[r2SCAN] As1 Cd1 (Pbca, No. 61), pair of As_Cd and Cd_As antisite defects, charge: 0: site-exchange energy for two neighboring atoms = 2.25 eV